| compound | space group | system | theory | remark | result |
|---|---|---|---|---|---|
| Co3AsO8 | R-3m | neutral vacant As site (Va_As), 48-atom cell | hybrid DFT (HSE06) | - | total magnetization of the cell 13 μB; maximum spin magnetic moment on a single atom 0.963 μB |
| Zr3GeO8 | I-42m | Li substituting for Zr (8-fold site), 1 in 6 | vdW-DF-cx | - | total magnetization of the cell 3 μB; maximum spin magnetic moment on a single atom 0.488 μB |
| ZnInF5 | C2/c | neutral vacant In site (Va_In), 28-atom cell | DFT-PBEsol | doubtful: the cell isn't fully relaxed | total magnetization of the cell 3 μB; maximum spin magnetic moment on a single atom 0.389 μB |
| cubic zirconium pyrovanadate | Pa-3 | Zr-site La (La_Zr), 1 in 4 | DFT-PBEsol | - | total magnetization of the cell 0.982 μB; maximum spin magnetic moment on a single atom 0.047 μB |
| HfZrVS6 | R3 | neutral interstitial Hf (Hf_i), 36-atom cell | HISS | - | total magnetization of the cell 8 μB; maximum spin magnetic moment on a single atom 1.843 μB |
| Rb2Ba3Cu2Sb2S10 | P-1 | Cl substituting for S (next to 1 Sb), 1 in 20 | vdW-DF2 | - | total magnetization of the cell 1.001 μB; maximum spin magnetic moment on a single atom 0.241 μB |
| Sr5SSe4 | I4/mmm | neutral vacant Se site (Va_Se) (site 1 of 2), 30-atom cell | r2SCAN+rVV10 | - | total magnetization of the cell 0.000 μB; maximum spin magnetic moment on a single atom 0.000 μB |
| TiMnCoGe | F-43m | Ge-site Ga (Ga_Ge), 1 in 8 | DFT-PBEsol | doubtful: the moment doesn't fit the electron count, so bands are partly filled on this k-mesh | total magnetization of the cell 0.571 μB; maximum spin magnetic moment on a single atom 0.060 μB |
| MnFe2PtNi2 | Pm | Ni-site Li (Li_Ni) (next to 6 Fe, 2 Mn, 3 Ni and 1 Pt), 8.33% Li | DFT-PBEsol | doubtful: the k-mesh, or the interpolation on it, may be too coarse | total magnetization of the cell 59.81 μB |
| α-nickel(II) molybdate | - | Mo-site Zr (Zr_Mo) (site 2 of 2), 1 in 4 | DFT-PBEsol | - | total magnetization of the cell 6 μB; maximum spin magnetic moment on a single atom 1.510 μB |
| AgCu2Cl4 | P-42m | neutral vacant Cu site (Va_Cu), 28-atom cell | HSEsol | - | total magnetization of the cell 5 μB |
| Sr3SSe2 | Immm | neutral vacant S site (Va_S), 30-atom cell | PBEsol+D3 | - | total magnetization of the cell 0.000 μB; maximum spin magnetic moment on a single atom 0.000 μB |
| K2AuMnBr6 | P-1 | K-site Cs (Cs_K), 1 in 6 | DFT-PBEsol | - | total magnetization of the cell 12 μB; maximum spin magnetic moment on a single atom 3.709 μB |
| ReSTe | I-4m2 | Re-site Ru (Ru_Re), 1 in 8 | mTASK | - | total magnetization of the cell 1.007 μB; maximum spin magnetic moment on a single atom 0.438 μB |
| MnGa2S2Se2 | P1 | neutral vacant Se site (Va_Se) (site 1 of 2), 35-atom cell | r2SCAN+rVV10 | - | total magnetization of the cell 25 μB; maximum spin magnetic moment on a single atom 4.442 μB |
| Sn2PtS3Se3 | P3m1 | Sn-site Ga (Ga_Sn) (site 1 of 2), 25% Ga | r2SCAN+rVV10 | doubtful | total magnetization of the cell 0.163 μB; maximum spin magnetic moment on a single atom 0.093 μB |
| MgCd3O4 | Cmmm | neutral vacant Mg site (Va_Mg), 32-atom cell | DFT (r2SCAN) | doubtful: the moment doesn't fit the electron count, so bands are partly filled on this k-mesh | total magnetization of the cell 0.715 μB; maximum spin magnetic moment on a single atom 0.077 μB |
| cadmoselite (cadmium(II) selenide) | - | Cd-site Ti (Ti_Cd), 5.56% Ti | AM05 | doubtful: the moment doesn't fit the electron count, so bands are partly filled on this k-mesh | total magnetization of the cell 1.75 μB; maximum spin magnetic moment on a single atom 1.378 μB |
| BaSrAg2Te2F2 | P4mm | Te-site Bi (Bi_Te) (site 2 of 2), 1 in 8 | DFT-PBEsol | doubtful | total magnetization of the cell 0.332 μB; maximum spin magnetic moment on a single atom 0.070 μB |
| orthorhombic copper metagermanate | - | Cu-site Sb (Sb_Cu), 1 in 8 | r2SCAN+D3(BJ)-ATM | not the ground state | total magnetization of the cell 6 μB; maximum spin magnetic moment on a single atom 0.724 μB |
| H6CdI2C2N2O2 | P-1 | neutral vacant I site (Va_I), 30-atom cell | r2SCAN+rVV10 | - | total magnetization of the cell 1 μB; maximum spin magnetic moment on a single atom 0.283 μB |
| pseudo-hollandite TlCr5S8 | - | neutral vacant Cr site (Va_Cr) (site 2 of 3), 28-atom cell | OFR2 | not the ground state | total magnetization of the cell 24 μB; maximum spin magnetic moment on a single atom 2.910 μB |
| FrCrSe2 | R3m | Se-site As (As_Se) (site 1 of 2), 1 in 14 | optPBE-vdW | - | total magnetization of the cell 20 μB; maximum spin magnetic moment on a single atom 3.060 μB |
| Sc3GaN4 | Pmmm | N-site Si (Si_N) (site 4 of 5), 12.5% Si | r2SCAN+rVV10 | doubtful | total magnetization of the cell 0.111 μB; maximum spin magnetic moment on a single atom 0.037 μB |